DFT results

formula	system	theory	remark	result
methylated amorphous SiO2 (a model of SiOCH), with 2.8 Si-CH3 and 1.4 OH per nm²	reaction O-H* + Si2H6 → O-SiH2(SiH3)* + H2, 1.45 nm² cell	ωB97M-V//r2SCAN+rVV10 with a CCSD(T) cluster correction	not checked against measurements; one patch of a glass that a learned potential made; the slab may have a lower form	ΔE, separated reactants → adsorbed products -1.15 eV; reaction energy to the fully separated products, referenced to the separated reactants -1.09 eV; desorption energy of the gaseous by-product 0.06 eV
a-WO3 with 4.1 OH/nm² (W native oxide model)	reaction Ru(EtCp)(NC4H4) → RuC11H13N(H)* (in which the surface's O-H bond parts, with what it took from the surface in brackets; Ru(EtCp)(NC4H4) = (ethylcyclopentadienyl)(pyrrolyl)ruthenium), A = 1.46 nm² per cell	optB88-vdW//r2SCAN+rVV10	not checked against measurements; one patch of a glass that a learned potential made	ΔE, separated reactants → adsorbed products -1.73 eV
breakdown of SiH(CH3)2 already adsorbed on ruthenium (0001) into SiHCH3* and CH3*	-	optB88-vdW//rev-vdW-DF2	not checked against measurements; a bond is so stretched that an adsorbate may be little more than its pieces	ΔE_rxn (species adsorbed separately) -0.36 eV
low-k organosilicate glass (SiCOH) with a 2:3 CH3:Si ratio (Si27C18O45H54 supercell)	reaction Si-O + NH3 → Si-NH2 + H-O of one molecule with one Si-O bond, for one representative 1.63 Å Si–O bond, attacked Si coordinated by 3 O and 1 C, leaving O by 2 Si, Si–O–Si angle 148°	r2SCAN on r2SCAN+rVV10 geometries	the same calculation in r2SCAN+rVV10 missed its lab check on reaction energies; the glass is a bond-switching model	net reaction energy E_rxn (reference: molecule in vacuum and empty glass matrix, negative values favorable) 0.81 eV
the reaction Al(N(CH3)2)2(EtCp)* → Al(N(CH3)2)2* + (EtCp)* on Al-terminated RuAl(100)	-	rev-vdW-DF2	this method puts whole depositions too far uphill	ΔE_rxn (species adsorbed separately) 0.21 eV
reaction MoH2Cp2* + H* → MoH2(Cp)* + CpH* on Si-terminated hexagonal MoSi2(10-11)	-	optB88-vdW//rev-vdW-DF2	this method puts whole depositions too far uphill	ΔE_rxn (species adsorbed separately) -1.66 eV
bare Cu(111)	reaction [C2H5O]* + HfCp(NMe2)3 → NMe2* + [C2H5O]Hf(C5H5)(NMe2)2 (HfCp(NMe2)3 = (cyclopentadienyl)tris(dimethylamido)hafnium) at a full inhibitor layer of ethanol (bound by EtOH → C2H5O* + ½ H2; 4.7 per nm²), 1.48 nm² cell	optB88-vdW//r2SCAN+rVV10	not checked against measurements; the separated products may be too high	reaction energy to the fully separated products, referenced to the separated reactants 0.59 eV
SiH2Cl* dissociation into SiH2* and Cl* on the Si-terminated C49-TiSi2(021) surface (a < c < b)	-	rev-vdW-DF2	not checked against measurements	ΔE_rxn (species adsorbed separately) -0.33 eV
the reaction MoCp2Cl2* + Zn* → MoCp2Cl* + ZnCl* on Mo(110)	-	optB88-vdW//rev-vdW-DF2	this method puts whole depositions too far uphill	ΔE_rxn (species adsorbed separately) -2.51 eV
amorphous Al2O3 with 7.2 OH per nm²	reaction [C5H9O2]* + MoCl5 → Cl* + [C5H9O2]MoCl4 at a full inhibitor layer of pivalic acid (bound by tBuCOOH + OH* → C5H9O2* + H2O; 3.6 per nm²), less one molecule per cell,, 1.11 nm² cell	r2SCAN+rVV10	not checked against measurements; one patch of a glass that a learned potential made; the slab has a lower form	reaction energy to the fully separated products, referenced to the separated reactants 0.03 eV
the reaction BHOC(CH3)(CHC(CH3)(O))* → acac* + BH* on Rh(211)	acac: acetylacetonate	optB88-vdW//rev-vdW-DF2	not checked against measurements; a bond is so stretched that an adsorbate may be little more than its pieces	ΔE_rxn (species adsorbed separately) -0.06 eV
bare Co(0001)	reaction HfCp(OMe)3 → Hf(OMe)3* + C5H5* (HfCp(OMe)3 = (cyclopentadienyl)trimethoxohafnium), 0.84 nm² cell	RPBE//r2SCAN+rVV10	not checked against measurements	annealed-surface reaction energy, separated reactants to adsorbed products 0.01 eV
Si(111) capped by a monolayer of F, one on each topmost Si	etch step F(g) → F (on the site's own Si), with none of the surface's bonds parted (the first reaction of F• near the Si-Si back bond of (*Si)3SiF), surface area of 1.15 nm² per cell	HSE06-D3(BJ)//r2SCAN+rVV10	not checked against measurements; its electronic state is in doubt	reaction energy ΔE_r from the isolated reactants to the product -3.11 eV
reaction Co(Cp)* + H* → Co* + CpH* on Al/Co-terminated CoAl(110)	-	optB88-vdW//rev-vdW-DF2	this method puts whole depositions too far uphill; the program warned about an electronic state	ΔE_rxn (species adsorbed separately) 0.90 eV
bare (100) face of TiN	reaction [C4H4N]* + Ru(EtCp)2 → EtCp* + [C4H4N]Ru(EtCp)* (Ru(EtCp)2 = bis(ethylcyclopentadienyl)ruthenium) at a full inhibitor layer of pyrrole (bound by pyrrole → C4H4N* + ½ H2; 3.9 per nm²), A = 1.78 nm² per cell	rev-vdW-DF2//r2SCAN+rVV10	not checked against measurements	ΔE, separated reactants → adsorbed products 1.79 eV
otherwise H-covered GaN(0001)	reaction CH3* + H* → CH4(g) (recombinative desorption) at two neighbouring top atoms (Sc-CH3 and Ga-H), H on three top atoms in four, 1.05 nm² cell	rev-vdW-DF2//r2SCAN+rVV10	not checked against measurements	reaction energy with products at infinite separation 0.57 eV